Relaxed structures from a DFT study of a Ga vacancy near the interface of pseudomorphic Al0.5Ga0.5N on GaN(0001)

They can include metastable forms and reference structures, such as a clean host or a free molecule. Learned potentials proposed many of the starting structures, and made any amorphous part.

A periodic cell (Al40Ga119N160, net moment 3 μB), relaxed in r2SCAN:
319
Lattice="12.7344 0 0 0 11.0283 0 0 0 25.6158" pbc="T T T"
N 0.003 1.841 0.73
N 3.184 1.832 0.673
N 6.364 1.836 0.72
N 9.546 1.839 0.684
N 1.587 4.598 0.673
N 4.775 4.594 0.722
N 7.956 4.598 0.675
N 11.143 4.597 0.728
N 3.181 7.35 0.72
N 6.368 7.348 0.675
N 9.552 7.355 0.728
N 12.731 7.353 0.682
N 1.594 10.11 0.729
N 4.773 10.103 0.683
N 7.959 10.111 0.729
N 11.14 10.111 0.683
Ga 4.769 0.912 1.336
Ga 11.136 0.919 1.339
Ga 3.183 3.676 1.321
Ga 6.362 3.684 1.341
Ga 9.54 3.676 1.34
Ga 1.585 6.43 1.335
Ga 4.78 6.424 1.339
Ga 7.953 6.43 1.337
Ga 11.147 6.437 1.35
Ga 6.361 9.181 1.34
Ga 12.728 9.189 1.338
Ga 1.6 0.923 1.351
Ga 7.959 0.924 1.352
Ga 0.007 3.682 1.351
Ga 3.188 9.187 1.352
Ga 9.555 9.195 1.35
N 3.013 3.577 3.235
N 4.776 6.616 3.249
N 1.591 0.913 3.307
N 4.773 0.902 3.298
N 7.962 0.915 3.308
N 11.14 0.923 3.299
N 6.524 3.586 3.25
N 9.553 3.68 3.3
N 12.729 3.682 3.307
N 1.578 6.438 3.297
N 7.967 6.438 3.298
N 11.143 6.437 3.306
N 3.177 9.19 3.308
N 6.373 9.19 3.301
N 9.556 9.194 3.306
N 12.728 9.191 3.298
Ga 0.001 1.842 3.934
Ga 9.548 1.843 3.938
Ga 11.14 4.601 3.938
Ga 9.555 7.357 3.937
Ga 12.727 7.358 3.941
Ga 1.584 10.106 3.938
Ga 4.776 10.095 3.939
Ga 7.963 10.107 3.938
Ga 11.143 10.116 3.939
Ga 3.199 1.814 3.955
Ga 6.35 1.818 3.952
Ga 1.581 4.62 3.955
Ga 7.966 4.618 3.955
Ga 3.157 7.344 3.953
Ga 6.392 7.348 3.956
N 3.182 1.827 5.9
N 6.367 1.827 5.899
N 9.551 1.84 5.895
N 12.733 1.839 5.893
N 1.583 4.6 5.9
N 7.968 4.6 5.901
N 11.142 4.597 5.895
N 3.174 7.357 5.9
N 6.376 7.358 5.901
N 9.551 7.353 5.896
N 12.733 7.353 5.897
N 1.587 10.108 5.895
N 4.775 10.107 5.897
N 7.961 10.108 5.895
N 11.142 10.111 5.896
N 4.776 4.595 6.061
Ga 1.586 0.916 6.531
Ga 4.775 0.916 6.537
Ga 7.962 0.916 6.531
Ga 11.142 0.92 6.528
Ga 3.171 3.669 6.509
Ga 6.379 3.668 6.51
Ga 9.554 3.676 6.532
Ga 12.729 3.675 6.531
Ga 1.589 6.435 6.539
Ga 4.774 6.448 6.511
Ga 7.961 6.435 6.538
Ga 11.141 6.434 6.532
Ga 3.18 9.194 6.532
Ga 6.369 9.195 6.532
Ga 9.551 9.19 6.531
Ga 12.732 9.19 6.531
N 1.588 0.918 8.488
N 4.774 0.918 8.489
N 7.96 0.917 8.489
N 11.142 0.919 8.485
N 3.175 3.671 8.483
N 6.374 3.671 8.486
N 9.552 3.676 8.487
N 12.731 3.676 8.489
N 1.589 6.434 8.491
N 4.774 6.443 8.487
N 7.959 6.434 8.491
N 11.141 6.433 8.49
N 3.181 9.192 8.489
N 6.367 9.193 8.487
N 9.55 9.19 8.489
N 12.732 9.19 8.487
Ga 3.182 1.838 9.119
Ga 6.367 1.836 9.121
Ga 9.551 1.839 9.12
Ga 12.731 1.837 9.122
Ga 1.591 4.595 9.119
Ga 4.773 4.594 9.101
Ga 7.96 4.595 9.12
Ga 11.14 4.595 9.124
Ga 3.181 7.353 9.122
Ga 6.367 7.354 9.12
Ga 9.55 7.352 9.125
Ga 12.733 7.353 9.122
Ga 1.588 10.109 9.123
Ga 4.775 10.109 9.122
Ga 7.958 10.109 9.123
Ga 11.142 10.111 9.12
N 3.184 1.838 11.074
N 6.364 1.836 11.08
N 9.552 1.839 11.075
N 12.73 1.837 11.08
N 1.592 4.596 11.075
N 4.772 4.593 11.069
N 7.96 4.596 11.075
N 11.139 4.594 11.082
N 0 7.354 11.076
N 3.179 7.351 11.081
N 6.369 7.354 11.075
N 9.548 7.351 11.082
N 1.588 10.108 11.081
N 4.776 10.11 11.076
N 7.956 10.108 11.081
N 11.143 10.111 11.075
Ga 1.592 0.92 11.708
Ga 4.772 0.918 11.717
Ga 7.959 0.92 11.708
Ga 11.139 0.918 11.719
Ga 0 3.677 11.708
Ga 3.182 3.676 11.713
Ga 6.365 3.678 11.703
Ga 9.547 3.675 11.718
Ga 1.588 6.432 11.718
Ga 4.775 6.431 11.703
Ga 7.956 6.432 11.718
Ga 11.143 6.434 11.709
Ga 3.183 9.191 11.708
Ga 6.364 9.189 11.719
Ga 9.551 9.191 11.709
Ga 12.731 9.189 11.719
N 1.622 0.937 13.661
N 4.743 0.901 13.684
N 7.989 0.937 13.661
N 11.11 0.901 13.684
N 0.03 3.694 13.661
N 3.152 3.658 13.681
N 6.397 3.695 13.658
N 9.518 3.658 13.684
N 1.559 6.415 13.684
N 7.927 6.415 13.684
N 4.806 6.451 13.658
N 11.173 6.451 13.662
N 3.214 9.209 13.661
N 6.335 9.172 13.684
N 9.581 9.209 13.661
N 12.702 9.172 13.685
Ga 0 1.839 14.278
Al 3.183 1.839 14.264
Ga 6.367 1.84 14.276
Al 9.55 1.838 14.266
Al 1.591 4.595 14.264
Ga 4.775 4.596 14.276
Al 7.957 4.595 14.264
Ga 11.143 4.596 14.278
Al -0.001 7.352 14.266
Ga 3.184 7.352 14.276
Al 6.366 7.352 14.264
Ga 9.551 7.353 14.278
Ga 1.592 10.11 14.277
Al 4.774 10.109 14.265
Ga 7.959 10.11 14.278
Al 11.142 10.109 14.266
N 3.149 1.819 16.16
N 9.517 1.819 16.16
N 0.028 1.855 16.236
N 6.396 1.855 16.235
N 1.558 4.576 16.16
N 4.804 4.612 16.235
N 7.925 4.576 16.16
N 11.171 4.612 16.236
N 6.333 7.333 16.16
N 12.7 7.333 16.161
N 3.212 7.369 16.235
N 9.579 7.369 16.236
N 1.62 10.127 16.236
N 4.741 10.09 16.16
N 7.987 10.126 16.236
N 11.108 10.09 16.161
Al 1.595 0.922 16.8
Ga 4.766 0.914 16.804
Al 7.962 0.922 16.8
Ga 11.133 0.914 16.805
Al 0.003 3.679 16.8
Ga 3.175 3.671 16.804
Al 6.37 3.679 16.8
Ga 9.541 3.671 16.805
Ga 1.583 6.428 16.805
Al 4.779 6.436 16.8
Ga 7.95 6.428 16.805
Al 11.146 6.436 16.8
Al 3.187 9.193 16.8
Ga 6.358 9.185 16.804
Al 9.554 9.193 16.801
Ga 12.725 9.186 16.805
N 1.625 0.939 18.694
N 7.993 0.939 18.694
N 0.034 3.696 18.694
N 6.401 3.696 18.694
N 4.809 6.453 18.694
N 11.176 6.453 18.694
N 3.217 9.21 18.693
N 9.585 9.211 18.694
N 4.742 0.9 18.764
N 11.109 0.9 18.764
N 3.15 3.657 18.764
N 9.518 3.657 18.764
N 1.558 6.415 18.764
N 7.926 6.415 18.764
N 6.334 9.171 18.763
N 12.701 9.172 18.764
Ga 0.006 1.842 19.334
Al 3.178 1.835 19.332
Ga 6.374 1.842 19.334
Al 9.545 1.835 19.333
Al 1.586 4.592 19.332
Ga 4.782 4.599 19.333
Al 7.954 4.592 19.332
Ga 11.149 4.6 19.334
Al 6.362 7.35 19.332
Al 12.728 7.35 19.333
Ga 3.19 7.357 19.333
Ga 9.557 7.357 19.334
Ga 1.598 10.114 19.334
Al 4.77 10.106 19.332
Ga 7.965 10.114 19.334
Al 11.137 10.107 19.334
N 3.147 1.817 21.224
N 9.514 1.817 21.225
N 1.554 4.574 21.224
N 7.923 4.574 21.224
N 6.331 7.332 21.224
N 12.697 7.332 21.224
N 4.739 10.088 21.224
N 11.106 10.089 21.226
N 0.03 1.856 21.295
N 6.398 1.856 21.294
N 4.806 4.613 21.294
N 11.172 4.614 21.295
N 3.213 7.371 21.294
N 9.581 7.371 21.295
N 1.622 10.127 21.295
N 7.989 10.127 21.295
Al 1.594 0.921 21.865
Ga 4.765 0.912 21.862
Al 7.963 0.921 21.866
Ga 11.132 0.914 21.866
Al 0.002 3.678 21.865
Ga 3.173 3.67 21.862
Al 6.371 3.678 21.863
Ga 9.541 3.671 21.864
Ga 1.581 6.428 21.862
Al 4.779 6.436 21.863
Ga 7.95 6.428 21.862
Al 11.146 6.436 21.866
Al 3.187 9.193 21.865
Ga 6.357 9.185 21.864
Al 9.554 9.193 21.866
Ga 12.724 9.185 21.865
N 1.625 0.939 23.759
N 4.74 0.896 23.82
N 7.995 0.94 23.76
N 11.107 0.9 23.825
N 0.033 3.696 23.759
N 3.147 3.655 23.821
N 6.402 3.696 23.758
N 9.516 3.656 23.823
N 1.555 6.414 23.819
N 7.925 6.414 23.819
N 4.81 6.454 23.758
N 11.177 6.454 23.761
N 3.218 9.211 23.759
N 6.332 9.171 23.822
N 9.586 9.212 23.761
N 12.698 9.171 23.824
Ga 0.004 1.841 24.393
Al 3.18 1.833 24.394
Ga 6.37 1.839 24.387
Al 9.546 1.837 24.401
Al 1.586 4.595 24.393
Ga 4.779 4.597 24.38
Al 7.956 4.595 24.395
Ga 11.146 4.598 24.392
Ga 3.185 7.355 24.386
Al 6.365 7.35 24.395
Ga 9.555 7.356 24.391
Al 12.73 7.351 24.399
Ga 1.596 10.112 24.392
Al 4.771 10.105 24.4
Ga 7.963 10.112 24.393
Al 11.139 10.109 24.4

A periodic cell (Al40Ga119N160, charge +1, net moment 4 μB), relaxed in r2SCAN:
319
Lattice="12.7344 0 0 0 11.0283 0 0 0 25.6158" pbc="T T T"
N 0.002 1.841 0.726
N 3.183 1.827 0.667
N 6.365 1.831 0.714
N 9.546 1.839 0.68
N 1.582 4.6 0.667
N 4.774 4.595 0.737
N 7.96 4.6 0.669
N 11.143 4.598 0.724
N 3.177 7.354 0.714
N 6.372 7.352 0.669
N 9.552 7.355 0.725
N 12.73 7.353 0.679
N 1.592 10.109 0.724
N 4.772 10.103 0.68
N 7.96 10.11 0.725
N 11.14 10.111 0.68
Ga 1.595 0.92 1.339
Ga 4.769 0.911 1.324
Ga 7.964 0.921 1.339
Ga 11.136 0.918 1.331
Ga 0.002 3.68 1.339
Ga 3.17 3.668 1.284
Ga 6.375 3.676 1.3
Ga 9.545 3.674 1.326
Ga 1.582 6.432 1.324
Ga 4.779 6.44 1.3
Ga 7.956 6.432 1.325
Ga 11.146 6.438 1.341
Ga 3.185 9.192 1.339
Ga 6.364 9.186 1.326
Ga 9.557 9.195 1.342
Ga 12.726 9.189 1.329
N 2.969 3.551 3.213
N 6.576 3.556 3.225
N 4.777 6.674 3.226
N 1.587 0.913 3.3
N 4.773 0.905 3.294
N 7.966 0.914 3.3
N 11.14 0.921 3.294
N 9.556 3.675 3.292
N 12.727 3.678 3.3
N 1.579 6.437 3.293
N 7.966 6.437 3.294
N 11.143 6.436 3.301
N 3.178 9.196 3.301
N 6.371 9.195 3.294
N 9.556 9.194 3.301
N 12.727 9.191 3.293
Ga 9.554 1.839 3.936
Ga 12.729 1.838 3.933
Ga 11.141 4.603 3.936
Ga 9.561 7.36 3.935
Ga 12.723 7.361 3.938
Ga 1.578 10.105 3.936
Ga 4.775 10.095 3.939
Ga 7.97 10.105 3.936
Ga 11.143 10.115 3.936
Ga 3.191 1.789 3.958
Ga 6.357 1.788 3.955
Ga 1.555 4.627 3.958
Ga 7.997 4.628 3.959
Ga 3.135 7.365 3.956
Ga 6.415 7.367 3.959
N 3.183 1.827 5.898
N 6.366 1.827 5.897
N 9.55 1.84 5.892
N 12.733 1.84 5.89
N 1.583 4.601 5.898
N 7.967 4.601 5.899
N 11.141 4.598 5.891
N -0.001 7.352 5.893
N 3.173 7.357 5.897
N 6.376 7.357 5.899
N 9.55 7.352 5.891
N 1.587 10.108 5.891
N 4.775 10.108 5.894
N 7.961 10.108 5.891
N 11.142 10.11 5.892
N 4.775 4.595 6.147
Ga 1.579 0.912 6.536
Ga 4.775 0.913 6.546
Ga 7.968 0.912 6.536
Ga 11.142 0.918 6.531
Ga 3.137 3.65 6.538
Ga 6.412 3.649 6.54
Ga 9.561 3.673 6.537
Ga 12.723 3.673 6.536
Ga 1.584 6.437 6.546
Ga 7.966 6.438 6.547
Ga 11.141 6.435 6.535
Ga 4.774 6.486 6.54
Ga 3.177 9.2 6.538
Ga 6.371 9.201 6.538
Ga 9.553 9.19 6.534
Ga 12.73 9.19 6.534
N 1.589 0.918 8.487
N 4.774 0.918 8.49
N 7.959 0.918 8.487
N 11.141 0.92 8.482
N 3.175 3.672 8.492
N 6.373 3.671 8.495
N 9.551 3.676 8.485
N 12.732 3.676 8.487
N 1.589 6.434 8.491
N 4.774 6.442 8.495
N 7.959 6.434 8.491
N 11.141 6.433 8.488
N 3.181 9.191 8.488
N 6.367 9.192 8.486
N 9.55 9.19 8.487
N 12.732 9.19 8.485
Ga 3.181 1.832 9.131
Ga 6.367 1.83 9.133
Ga 9.552 1.838 9.126
Ga 12.73 1.837 9.128
Ga 1.585 4.598 9.131
Ga 4.773 4.594 9.123
Ga 7.966 4.598 9.131
Ga 11.14 4.596 9.13
Ga 3.176 7.356 9.134
Ga 6.373 7.357 9.132
Ga 9.552 7.354 9.13
Ga 12.731 7.355 9.128
Ga 1.586 10.108 9.13
Ga 4.775 10.107 9.129
Ga 7.96 10.108 9.13
Ga 11.142 10.111 9.124
N 3.184 1.838 11.078
N 6.364 1.836 11.083
N 9.552 1.839 11.075
N 12.73 1.837 11.081
N 1.592 4.596 11.078
N 4.772 4.594 11.077
N 7.96 4.596 11.078
N 11.139 4.594 11.082
N 0 7.354 11.077
N 3.179 7.351 11.084
N 6.369 7.354 11.078
N 9.547 7.351 11.082
N 1.588 10.108 11.082
N 4.776 10.11 11.077
N 7.955 10.108 11.082
N 11.143 10.111 11.075
Ga 1.59 0.919 11.714
Ga 4.772 0.917 11.726
Ga 7.96 0.919 11.715
Ga 11.139 0.917 11.724
Ga -0.001 3.676 11.715
Ga 3.181 3.675 11.724
Ga 6.367 3.677 11.713
Ga 9.549 3.674 11.725
Ga 1.587 6.432 11.726
Ga 4.775 6.433 11.714
Ga 7.957 6.432 11.726
Ga 11.143 6.434 11.715
Ga 3.183 9.192 11.716
Ga 6.364 9.19 11.726
Ga 9.552 9.191 11.714
Ga 12.73 9.189 11.724
N 1.622 0.937 13.663
N 4.743 0.901 13.687
N 7.989 0.937 13.663
N 11.11 0.901 13.686
N 0.03 3.694 13.663
N 3.152 3.658 13.685
N 6.397 3.695 13.662
N 9.518 3.658 13.687
N 1.559 6.415 13.687
N 7.927 6.415 13.687
N 4.806 6.451 13.662
N 11.173 6.451 13.663
N 3.214 9.209 13.664
N 6.335 9.172 13.687
N 9.581 9.209 13.663
N 12.702 9.172 13.686
Ga 0 1.839 14.283
Al 3.182 1.838 14.27
Ga 6.367 1.839 14.282
Al 9.55 1.838 14.27
Al 1.591 4.595 14.27
Ga 4.776 4.596 14.283
Al 7.958 4.595 14.27
Ga 11.143 4.596 14.283
Al -0.001 7.353 14.27
Ga 3.184 7.353 14.283
Al 6.366 7.352 14.27
Ga 9.551 7.353 14.283
Ga 1.591 10.11 14.283
Al 4.774 10.109 14.271
Ga 7.959 10.11 14.283
Al 11.142 10.109 14.27
N 3.149 1.819 16.163
N 9.517 1.819 16.163
N 0.028 1.855 16.239
N 6.396 1.855 16.239
N 1.558 4.576 16.163
N 4.804 4.612 16.239
N 7.925 4.576 16.163
N 11.171 4.612 16.239
N 6.333 7.333 16.164
N 12.7 7.333 16.163
N 3.212 7.369 16.239
N 9.579 7.369 16.239
N 1.62 10.126 16.239
N 4.741 10.09 16.164
N 7.987 10.126 16.239
N 11.108 10.09 16.163
Al 1.595 0.922 16.803
Ga 4.766 0.915 16.808
Al 7.962 0.922 16.803
Ga 11.133 0.914 16.808
Al 0.003 3.679 16.803
Ga 3.174 3.671 16.808
Al 6.37 3.679 16.804
Ga 9.541 3.671 16.808
Ga 1.582 6.428 16.808
Al 4.779 6.436 16.804
Ga 7.95 6.428 16.808
Al 11.146 6.436 16.803
Al 3.186 9.193 16.803
Ga 6.358 9.185 16.808
Al 9.554 9.193 16.803
Ga 12.725 9.186 16.807
N 1.625 0.939 18.697
N 7.993 0.939 18.697
N 0.034 3.696 18.697
N 6.401 3.696 18.698
N 4.809 6.453 18.698
N 11.176 6.453 18.696
N 3.217 9.21 18.697
N 9.585 9.211 18.697
N 4.742 0.901 18.767
N 11.109 0.9 18.766
N 3.151 3.658 18.768
N 9.517 3.658 18.767
N 1.559 6.414 18.767
N 7.926 6.414 18.767
N 6.334 9.171 18.767
N 12.701 9.172 18.766
Ga 0.006 1.842 19.333
Al 3.178 1.835 19.333
Ga 6.374 1.842 19.333
Al 9.546 1.835 19.332
Al 1.586 4.592 19.333
Ga 4.782 4.599 19.334
Al 7.954 4.592 19.333
Ga 11.149 4.6 19.333
Al 6.362 7.35 19.333
Ga 3.19 7.357 19.333
Ga 9.558 7.357 19.333
Al 12.728 7.35 19.332
Ga 1.597 10.113 19.333
Al 4.77 10.106 19.331
Ga 7.966 10.113 19.333
Al 11.137 10.107 19.333
N 3.146 1.817 21.228
N 9.515 1.817 21.226
N 1.555 4.574 21.227
N 7.922 4.574 21.227
N 6.33 7.332 21.227
N 12.697 7.332 21.225
N 4.739 10.088 21.225
N 11.106 10.089 21.227
N 0.029 1.856 21.296
N 6.398 1.856 21.298
N 4.805 4.613 21.3
N 11.172 4.614 21.296
N 3.214 7.37 21.297
N 9.582 7.371 21.296
N 1.621 10.127 21.296
N 7.99 10.127 21.296
Al 1.592 0.92 21.86
Ga 4.766 0.912 21.856
Al 7.964 0.921 21.86
Ga 11.132 0.913 21.861
Al 0.001 3.678 21.86
Ga 3.173 3.67 21.857
Al 6.371 3.678 21.86
Ga 9.542 3.67 21.858
Ga 1.58 6.429 21.856
Al 4.778 6.436 21.86
Ga 7.951 6.429 21.856
Al 11.145 6.436 21.861
Al 3.186 9.194 21.86
Ga 6.358 9.187 21.858
Al 9.554 9.193 21.862
Ga 12.723 9.185 21.86
N 1.624 0.939 23.758
N 4.74 0.895 23.818
N 7.996 0.939 23.758
N 11.107 0.9 23.824
N 0.032 3.696 23.757
N 3.148 3.656 23.826
N 6.402 3.696 23.763
N 9.517 3.655 23.821
N 1.553 6.415 23.818
N 7.926 6.415 23.818
N 4.81 6.454 23.763
N 11.177 6.454 23.76
N 3.218 9.213 23.758
N 6.332 9.172 23.821
N 9.586 9.211 23.76
N 12.698 9.171 23.823
Ga 0.003 1.841 24.383
Al 3.179 1.829 24.382
Ga 6.371 1.833 24.373
Al 9.548 1.837 24.392
Al 1.582 4.597 24.382
Ga 4.779 4.597 24.368
Al 7.961 4.597 24.383
Ga 11.146 4.599 24.382
Ga 3.181 7.358 24.373
Al 6.369 7.353 24.383
Ga 9.556 7.356 24.383
Al 12.728 7.352 24.391
Ga 1.593 10.112 24.382
Al 4.772 10.105 24.391
Ga 7.965 10.112 24.383
Al 11.139 10.109 24.393

A periodic cell (Al40Ga119N160, charge +4, net moment 1 μB), relaxed in r2SCAN:
319
Lattice="12.7344 0 0 0 11.0283 0 0 0 25.6158" pbc="T T T"
N 3.162 1.779 0.661
N 9.528 1.832 0.684
N 12.723 1.824 0.719
N 1.53 4.6 0.657
N 4.753 4.582 0.699
N 7.911 4.588 0.718
N 11.114 4.59 0.726
N 6.342 7.321 0.721
N 12.728 7.341 0.677
N 9.547 7.358 0.725
N 1.597 10.078 0.73
N 4.768 10.095 0.689
N 7.943 10.117 0.738
N 11.132 10.105 0.676
N 6.342 1.875 0.778
Ga 3.136 3.647 0.757
N 3.21 7.31 0.775
Ga 1.561 0.886 1.305
Ga 4.768 0.896 1.303
Ga 7.947 0.93 1.344
Ga 11.114 0.907 1.317
Ga 6.315 3.715 1.346
Ga 9.518 3.662 1.315
Ga 12.693 3.655 1.304
Ga 1.573 6.433 1.298
Ga 4.79 6.369 1.345
Ga 7.967 6.436 1.325
Ga 11.136 6.434 1.325
Ga 3.193 9.167 1.338
Ga 6.36 9.176 1.318
Ga 9.547 9.2 1.333
Ga 12.712 9.18 1.305
N 1.568 0.883 3.278
N 4.771 0.91 3.279
N 11.119 0.928 3.286
N 7.893 0.987 3.311
N 12.705 3.647 3.276
N 9.492 3.672 3.286
N 1.61 6.419 3.273
N 11.153 6.43 3.293
N 8 6.454 3.29
N 3.223 9.099 3.311
N 6.367 9.156 3.288
N 9.542 9.223 3.296
N 12.721 9.187 3.276
N 6.132 3.946 3.478
N 4.902 6.099 3.478
Ga 9.53 1.84 3.946
Ga 12.703 1.81 3.946
Ga 11.07 4.6 3.931
Ga 9.582 7.393 3.939
Ga 12.703 7.387 3.939
Ga 1.584 10.017 3.934
Ga 7.953 10.138 3.936
Ga 11.133 10.126 3.938
Ga 3.163 1.452 4.04
Ga 6.304 1.871 3.988
Ga 7.999 4.672 3.977
Ga 1.252 4.76 4.035
Ga 3.198 7.262 3.985
Ga 6.471 7.359 3.978
Ga 4.804 10.039 3.951
N 5.13 4.801 4.082
N 4.916 4.677 5.513
N 0.011 1.839 5.882
N 3.201 1.84 5.867
N 9.563 1.85 5.888
N 6.372 1.856 5.898
N 1.608 4.606 5.863
N 8.005 4.625 5.895
N 11.168 4.601 5.874
N 0.026 7.355 5.878
N 3.207 7.35 5.896
N 6.417 7.38 5.895
N 9.58 7.369 5.884
N 1.613 10.112 5.874
N 4.791 10.121 5.885
N 7.973 10.129 5.881
N 11.16 10.117 5.883
Ga 3.197 3.682 6.431
Ga 7.987 0.925 6.548
Ga 11.144 0.916 6.545
Ga 6.447 3.682 6.504
Ga 11.16 6.443 6.545
Ga 4.824 6.498 6.504
Ga 0.006 9.198 6.545
Ga 3.2 9.206 6.55
Ga 9.568 9.205 6.543
Ga 1.565 0.907 6.563
Ga 4.815 0.913 6.572
Ga 9.586 3.675 6.554
Ga 12.72 3.654 6.563
Ga 1.607 6.47 6.569
Ga 8.008 6.46 6.566
Ga 6.398 9.222 6.556
N 3.229 3.7 8.367
N 6.373 3.697 8.429
N 4.798 6.426 8.429
N 1.609 0.928 8.48
N 4.79 0.926 8.482
N 7.971 0.931 8.482
N 11.158 0.927 8.48
N 0.022 3.681 8.481
N 9.57 3.684 8.483
N 1.609 6.44 8.48
N 7.982 6.446 8.488
N 11.162 6.44 8.48
N 0.018 9.198 8.478
N 3.201 9.194 8.479
N 6.38 9.2 8.483
N 9.564 9.202 8.482
Ga 0.008 1.84 9.146
Ga 9.568 1.845 9.141
Ga 3.203 1.856 9.112
Ga 6.384 1.852 9.13
Ga 1.62 4.601 9.112
Ga 4.796 4.605 9.119
Ga 7.98 4.608 9.129
Ga 11.158 4.607 9.146
Ga 0.012 7.363 9.142
Ga 3.205 7.355 9.129
Ga 6.39 7.361 9.13
Ga 9.573 7.367 9.145
Ga 1.606 10.11 9.144
Ga 4.791 10.113 9.146
Ga 7.975 10.119 9.144
Ga 11.158 10.117 9.139
N 3.197 1.856 11.047
N 1.616 4.596 11.048
N 0.01 1.841 11.079
N 6.375 1.849 11.066
N 9.565 1.844 11.075
N 4.783 4.598 11.053
N 7.97 4.599 11.063
N 11.155 4.599 11.081
N 0.017 7.358 11.075
N 3.199 7.353 11.065
N 6.377 7.357 11.063
N 9.562 7.356 11.082
N 1.604 10.114 11.079
N 4.788 10.118 11.075
N 7.967 10.114 11.081
N 11.158 10.115 11.075
Ga 1.608 0.928 11.718
Ga 4.783 0.929 11.725
Ga 7.97 0.927 11.722
Ga 11.151 0.922 11.736
Ga 0.018 3.682 11.718
Ga 3.196 3.682 11.73
Ga 6.379 3.684 11.719
Ga 9.56 3.68 11.732
Ga 1.606 6.433 11.724
Ga 4.789 6.437 11.719
Ga 7.968 6.437 11.729
Ga 11.157 6.439 11.726
Ga 0.01 9.195 11.736
Ga 3.197 9.194 11.722
Ga 6.376 9.194 11.733
Ga 9.564 9.198 11.725
N 1.634 0.942 13.659
N 4.75 0.906 13.68
N 7.995 0.942 13.663
N 11.12 0.905 13.689
N 0.043 3.698 13.66
N 3.162 3.661 13.682
N 6.403 3.699 13.659
N 9.526 3.662 13.686
N 1.571 6.415 13.68
N 7.934 6.418 13.683
N 4.814 6.451 13.659
N 11.182 6.454 13.666
N 3.222 9.208 13.663
N 6.342 9.174 13.686
N 9.589 9.212 13.666
N 12.712 9.175 13.689
Ga 0.01 1.842 14.289
Al 3.191 1.841 14.278
Ga 6.374 1.842 14.289
Al 9.557 1.841 14.276
Al 1.6 4.597 14.277
Ga 4.784 4.598 14.292
Al 7.965 4.598 14.276
Ga 11.152 4.598 14.288
Al 0.009 7.354 14.276
Ga 3.192 7.353 14.289
Al 6.374 7.354 14.276
Ga 9.559 7.356 14.288
Ga 1.601 10.114 14.288
Al 4.782 10.112 14.274
Ga 7.966 10.113 14.289
Al 11.15 10.112 14.278
N 3.154 1.821 16.172
N 9.52 1.819 16.168
N 0.034 1.856 16.245
N 6.397 1.856 16.246
N 1.564 4.575 16.171
N 4.806 4.612 16.248
N 7.927 4.576 16.169
N 11.176 4.611 16.244
N 6.336 7.332 16.169
N 12.707 7.332 16.169
N 3.217 7.368 16.245
N 9.582 7.369 16.243
N 1.625 10.128 16.244
N 4.745 10.092 16.168
N 7.99 10.127 16.243
N 11.113 10.09 16.17
Al 1.599 0.922 16.81
Ga 4.769 0.914 16.814
Al 7.965 0.921 16.806
Ga 11.136 0.914 16.809
Al 0.007 3.679 16.81
Ga 3.178 3.671 16.817
Al 6.373 3.679 16.81
Ga 9.544 3.671 16.809
Ga 1.587 6.427 16.813
Al 4.783 6.435 16.811
Ga 7.954 6.429 16.81
Al 11.149 6.436 16.806
Al 3.191 9.193 16.805
Ga 6.362 9.186 16.81
Al 9.556 9.192 16.807
Ga 12.729 9.185 16.809
N 1.627 0.937 18.712
N 7.991 0.936 18.705
N 0.034 3.695 18.711
N 6.398 3.695 18.712
N 4.81 6.448 18.713
N 11.174 6.452 18.704
N 3.219 9.207 18.705
N 9.582 9.208 18.706
N 4.741 0.897 18.783
N 11.107 0.899 18.774
N 3.15 3.654 18.789
N 9.515 3.655 18.774
N 1.559 6.41 18.781
N 7.926 6.413 18.774
N 6.334 9.169 18.776
N 12.701 9.169 18.774
Ga 0.002 1.837 19.327
Al 3.178 1.831 19.34
Ga 6.375 1.837 19.329
Al 9.543 1.833 19.333
Al 1.584 4.59 19.339
Ga 4.78 4.596 19.336
Al 7.954 4.593 19.332
Ga 11.143 4.598 19.328
Al 6.365 7.348 19.333
Al 12.725 7.348 19.33
Ga 3.189 7.355 19.328
Ga 9.555 7.355 19.332
Ga 1.597 10.106 19.329
Al 4.771 10.101 19.335
Ga 7.964 10.111 19.333
Al 11.135 10.104 19.331
N 9.505 1.815 21.238
N 7.918 4.574 21.236
N 6.331 7.327 21.237
N 12.691 7.327 21.234
N 4.737 10.079 21.242
N 11.1 10.084 21.233
N 0.021 1.848 21.302
N 3.144 1.812 21.259
N 6.395 1.85 21.306
N 1.551 4.57 21.258
N 4.797 4.606 21.332
N 11.161 4.609 21.303
N 3.211 7.367 21.305
N 9.574 7.366 21.308
N 1.619 10.116 21.305
N 7.983 10.124 21.31
Al 1.577 0.905 21.845
Ga 4.777 0.901 21.846
Ga 11.121 0.907 21.848
Ga 3.165 3.663 21.847
Al 6.376 3.668 21.847
Al 12.715 3.667 21.844
Ga 1.578 6.439 21.842
Al 4.777 6.443 21.847
Ga 12.716 9.181 21.848
Al 7.957 0.916 21.862
Ga 9.532 3.667 21.854
Ga 7.947 6.424 21.859
Al 11.137 6.431 21.854
Al 3.183 9.186 21.859
Ga 6.36 9.178 21.859
Al 9.547 9.189 21.857
N 1.603 0.913 23.756
N 4.75 0.88 23.834
N 7.976 0.938 23.778
N 11.091 0.894 23.826
N 0.002 3.683 23.755
N 6.406 3.685 23.764
N 9.496 3.652 23.838
N 1.552 6.425 23.829
N 7.915 6.405 23.846
N 11.168 6.448 23.765
N 4.809 6.461 23.764
N 3.216 9.194 23.778
N 6.332 9.156 23.844
N 9.574 9.209 23.767
N 12.686 9.165 23.827
N 3.132 3.643 23.916
Al 3.168 1.762 24.323
Al 1.52 4.615 24.32
Ga 4.815 4.616 24.29
Ga 6.367 1.84 24.384
Al 9.535 1.831 24.386
Ga 12.715 1.825 24.358
Al 7.949 4.59 24.396
Ga 11.118 4.596 24.367
Ga 3.189 7.345 24.38
Al 6.364 7.346 24.397
Ga 9.548 7.356 24.37
Al 12.714 7.353 24.376
Ga 1.582 10.084 24.368
Al 4.774 10.087 24.386
Ga 7.958 10.109 24.379
Al 11.127 10.105 24.379
